Simulation summary

| crystal | space group | case | method | remark | total energy with respect to the Fm-3m-ordered phase [meV/atom] |
|---|---|---|---|---|---|
| Cs2TlBiBr6 | P4/mmm | P4/mmm order with 33% unlike pairs | PBE+D3(BJ) | - | 76.54 |
| Ca2TiSiO6 | P4/mmm | P4/mmm order with 33% unlike pairs | GGA-PBE | doubtful: it includes the strain energy of another functional's geometry | 58.81 |